Calculated properties

1. a free-standing (100) film of 6 cation layers cut from polar orthorhombic (Pca21) Hf0.5Zr0.5O2, polar axis c, Hf and Zr in alternate planes, with 1 H2O taken up on each face per 26 Å² cell: one-shot HSE06 on r²SCAN+rVV10 orbitals and geometries (remark: not checked against measurements) total energy referenced to the bulk monoclinic (P21/c) crystal and isolated H2O molecules at T = 0 K 170.7 meV per cation, total energy of the corresponding bulk phase relative to the bulk m-phase (P21/c) 66.1 meV per cation
2. amorphous In-Ga-Zn-O (In:Ga:Zn = 2:1:1), Zn atom (bonded to 4 O at 1.94 to 2.11 Å), pristine structure from quench run 1: LAK on r²SCAN geometries (remark: such values missed their lab check; a learned potential made the glass) ⁶⁷Zn quadrupolar coupling constant C_Q 31.8 MHz